DFT results

With a photodiode's simulation (drift-diffusion, with HSE06's gap and AMSET on r²SCAN's bands), we obtain for BaGe2PN5 (Pna21) a photodiode 3 dB bandwidth of 3.65 GHz, an efficiency-bandwidth product of 3.65 GHz, a saturation photocurrent per unit area of 264.5 A/cm² and a quantum efficiency at a wavelength of 248 nm of 100 %.

Calculations on perovskite LuLaO3 with a photodiode's simulation (drift-diffusion, with HSE06's gap and AMSET on r²SCAN's bands) yield a photodiode 3 dB bandwidth of 0.34 GHz, an efficiency-bandwidth product of 0.34 GHz, a saturation photocurrent per unit area of 122.4 A/cm² and a quantum efficiency at a wavelength of 193 nm of 100 %.

Calculations on ordered In0.5Ga0.5S (R3m) (wavelength: 355, thickness: 2000, diameter: 50, bias: 3, gap: HSE06, bands: semilocal) with a photodiode's simulation (drift-diffusion, with HSE06's gap and AMSET on r²SCAN's bands) yield a photodiode 3 dB bandwidth of 9.79 GHz, a quantum efficiency at a wavelength of 355 nm of 100 %, an efficiency-bandwidth product of 9.79 GHz and a saturation photocurrent per unit area of 476.0 A/cm².

With a photodiode's simulation (drift-diffusion, with HSE06's gap and AMSET on r²SCAN's bands), we obtain for Y3O2NS (P63mc) (wavelength: 266, thickness: 1000, diameter: 30, bias: 2, gap: HSE06, bands: semilocal) a photodiode 3 dB bandwidth of 3.70 GHz, a quantum efficiency at a wavelength of 266 nm of 100 %, an efficiency-bandwidth product of 3.70 GHz and a saturation photocurrent per unit area of 752.8 A/cm².

Calculations on ZrGe2N4 (R-3m) (wavelength: 355, thickness: 2000, diameter: 50, bias: 3, gap: HSE06, bands: semilocal) with a photodiode's simulation (drift-diffusion, with HSE06's gap and AMSET on r²SCAN's bands) yield a photodiode 3 dB bandwidth of 8.59 GHz, a quantum efficiency at a wavelength of 355 nm of 99 %, an efficiency-bandwidth product of 8.54 GHz and a saturation photocurrent per unit area of 1364.6 A/cm².

With a photodiode's simulation (drift-diffusion, with HSE06's gap and AMSET on r²SCAN's bands), we obtain for CdZnC2N4 (I212121) (wavelength: 248, thickness: 2000, diameter: 50, bias: 3, gap: HSE06, bands: semilocal) a photodiode 3 dB bandwidth of 0.72 GHz, a quantum efficiency at a wavelength of 248 nm of 99 %, an efficiency-bandwidth product of 0.72 GHz and a saturation photocurrent per unit area of 74.1 A/cm².

With a photodiode's simulation (drift-diffusion, with HSE06's gap and AMSET on r²SCAN's bands), we obtain for ZrSnO4 (zirconium tin oxide) (I41md) (wavelength: 193, thickness: 1200, diameter: 40, bias: 3, gap: HSE06, bands: semilocal) a photodiode 3 dB bandwidth of 10.94 GHz, a quantum efficiency at a wavelength of 193 nm of 100 %, an efficiency-bandwidth product of 10.94 GHz and a saturation photocurrent per unit area of 2486.5 A/cm².

With a photodiode's simulation (drift-diffusion, with HSE06's gap and AMSET on r²SCAN's bands), we obtain for SiAs12O20 (I-4) (wavelength: 248, thickness: 2000, diameter: 50, bias: 3, gap: HSE06, bands: semilocal) a photodiode 3 dB bandwidth of 0.31 GHz, a quantum efficiency at a wavelength of 248 nm of 13 %, an efficiency-bandwidth product of 0.04 GHz and a saturation photocurrent per unit area of 50.7 A/cm².

Calculations on Cd2Ge2AsP3 (C2) (wavelength: 670, thickness: 2000, diameter: 20, bias: 3, gap: HSE06, bands: semilocal) with a photodiode's simulation (drift-diffusion, with HSE06's gap and AMSET on r²SCAN's bands) yield a photodiode 3 dB bandwidth of 37.65 GHz, a quantum efficiency at a wavelength of 670 nm of 100 %, an efficiency-bandwidth product of 37.59 GHz and a saturation photocurrent per unit area of 4336.8 A/cm².

With a photodiode's simulation (drift-diffusion, with HSE06's gap and AMSET on r²SCAN's bands), we obtain for Ca2ScIn2GaO8 (Cm) a photodiode 3 dB bandwidth of 7.10 GHz, an efficiency-bandwidth product of 7.10 GHz, a saturation photocurrent per unit area of 587.4 A/cm² and a quantum efficiency at a wavelength of 193 nm of 100 %.

Calculations on calcium-ferrite-type CaGa2O4 (Pnma) (wavelength: 193, thickness: 2000, diameter: 80, bias: 5, gap: HSE06, bands: semilocal) with a photodiode's simulation (drift-diffusion, with HSE06's gap and AMSET on r²SCAN's bands) yield a photodiode 3 dB bandwidth of 7.92 GHz, a quantum efficiency at a wavelength of 193 nm of 100 %, an efficiency-bandwidth product of 7.92 GHz and a saturation photocurrent per unit area of 1133.9 A/cm².

Calculations on As2TeO8 (P21/c) with a photodiode's simulation (drift-diffusion, with HSE06's gap and AMSET on r²SCAN's bands) yield a photodiode 3 dB bandwidth of 9.91 GHz, an efficiency-bandwidth product of 9.91 GHz, a saturation photocurrent per unit area of 1082.8 A/cm² and a quantum efficiency at a wavelength of 266 nm of 100 %.

With a photodiode's simulation (drift-diffusion from r²SCAN+rVV10 and HSE06, with an input set by hand), we obtain for MgAlSbTe (Pmn21) (wavelength: 355, thickness: 2000, diameter: 80, bias: 5, gap: HSE06, bands: semilocal, shift: 0.83) (remark: with an input set by hand) a photodiode 3 dB bandwidth of 8.59 GHz, a quantum efficiency at a wavelength of 355 nm of 88 %, an efficiency-bandwidth product of 7.53 GHz and a saturation photocurrent per unit area of 887.3 A/cm².

With a photodiode's simulation (drift-diffusion, with HSE06's gap and AMSET on r²SCAN's bands), we obtain for rhombohedral GeSe (wavelength: 1800, thickness: 2500, diameter: 30, bias: 5, gap: HSE06, bands: semilocal) a photodiode 3 dB bandwidth of 6.19 GHz, a quantum efficiency at a wavelength of 1800 nm of 73 %, an efficiency-bandwidth product of 4.49 GHz and a saturation photocurrent per unit area of 2912.4 A/cm².

Calculations on SnCdYSbO7 (Imma) (wavelength: 248, thickness: 2000, diameter: 50, bias: 3, gap: HSE06, bands: semilocal) with a photodiode's simulation (drift-diffusion, with HSE06's gap and AMSET on r²SCAN's bands) yield a photodiode 3 dB bandwidth of 4.88 GHz, a quantum efficiency at a wavelength of 248 nm of 100 %, an efficiency-bandwidth product of 4.88 GHz and a saturation photocurrent per unit area of 504.5 A/cm².

Calculations on PtSiS3 (C2/m) (wavelength: 355, thickness: 2000, diameter: 50, bias: 3, gap: HSE06, bands: semilocal) with a photodiode's simulation (drift-diffusion, with HSE06's gap and AMSET on r²SCAN's bands) yield a photodiode 3 dB bandwidth of 8.05 GHz, a quantum efficiency at a wavelength of 355 nm of 100 %, an efficiency-bandwidth product of 8.05 GHz and a saturation photocurrent per unit area of 315.0 A/cm².

With a photodiode's simulation (drift-diffusion from r²SCAN and HSE06, with an input set by hand), we obtain for Y2CS (P63/mmc) (wavelength: 850, thickness: 600, diameter: 5, bias: 1.2, gap: HSE06, bands: hse06, electron mobility: 120) (remark: with an input set by hand) a photodiode 3 dB bandwidth of 21.07 GHz, a quantum efficiency at a wavelength of 850 nm of 100 %, an efficiency-bandwidth product of 21.05 GHz and a saturation photocurrent per unit area of 8158.0 A/cm².

Calculations on Zn2GeO4 (R-3) (wavelength: 266, thickness: 1200, diameter: 40, bias: 3, gap: HSE06, bands: semilocal) with a photodiode's simulation (drift-diffusion, with HSE06's gap and AMSET on r²SCAN's bands) yield a photodiode 3 dB bandwidth of 10.91 GHz, a quantum efficiency at a wavelength of 266 nm of 100 %, an efficiency-bandwidth product of 10.91 GHz and a saturation photocurrent per unit area of 937.3 A/cm².

Calculations on orthorhombic LaGaO3 (Pnma) (wavelength: 193, thickness: 2000, diameter: 50, bias: 3, gap: HSE06, bands: semilocal) with a photodiode's simulation (drift-diffusion, with HSE06's gap and AMSET on r²SCAN's bands) yield a photodiode 3 dB bandwidth of 4.82 GHz, a quantum efficiency at a wavelength of 193 nm of 100 %, an efficiency-bandwidth product of 4.82 GHz and a saturation photocurrent per unit area of 893.9 A/cm².

With a photodiode's simulation (drift-diffusion, with HSE06's gap and AMSET on r²SCAN's bands), we obtain for ilmenite-type TlSbO3 (R-3) (wavelength: 355, thickness: 2000, diameter: 80, bias: 5, gap: HSE06, bands: semilocal) a photodiode 3 dB bandwidth of 0.63 GHz, a quantum efficiency at a wavelength of 355 nm of 55 %, an efficiency-bandwidth product of 0.35 GHz and a saturation photocurrent per unit area of 173.7 A/cm².

With a photodiode's simulation (drift-diffusion, with HSE06's gap and AMSET on r²SCAN's bands), we obtain for ordered Ge0.5Si0.5S2 (I-4) (wavelength: 248, thickness: 2000, diameter: 50, bias: 3, gap: HSE06, bands: semilocal) a photodiode 3 dB bandwidth of 1.43 GHz, a quantum efficiency at a wavelength of 248 nm of 100 %, an efficiency-bandwidth product of 1.43 GHz and a saturation photocurrent per unit area of 66.4 A/cm².

With a photodiode's simulation (drift-diffusion from r²SCAN+rVV10 and HSE06, with an input set by hand), we obtain for RhSbSe (P213) (wavelength: 980, thickness: 1000, diameter: 20, bias: 1, gap: HSE06, bands: hse06, shift: -0.5) (remark: with an input set by hand) a photodiode 3 dB bandwidth of 14.37 GHz, a quantum efficiency at a wavelength of 980 nm of 100 %, an efficiency-bandwidth product of 14.37 GHz and a saturation photocurrent per unit area of 1207.0 A/cm².

Calculations on Al32O47 (aluminum oxide) (C2) (wavelength: 193, thickness: 2000, diameter: 50, bias: 3, gap: HSE06, bands: hse06) with a photodiode's simulation (drift-diffusion, with HSE06's gap and carriers and r²SCAN's spectrum) yield a photodiode 3 dB bandwidth of 6.42 GHz, a quantum efficiency at a wavelength of 193 nm of 100 %, an efficiency-bandwidth product of 6.42 GHz and a saturation photocurrent per unit area of 608.4 A/cm².

With a photodiode's simulation (drift-diffusion, with HSE06's gap and AMSET on r²SCAN's bands), we obtain for Ruddlesden-Popper SnBa2O4 (I4/mmm) (wavelength: 248, thickness: 2000, diameter: 50, bias: 3, gap: HSE06, bands: semilocal) a photodiode 3 dB bandwidth of 3.37 GHz, a quantum efficiency at a wavelength of 248 nm of 100 %, an efficiency-bandwidth product of 3.37 GHz and a saturation photocurrent per unit area of 481.6 A/cm².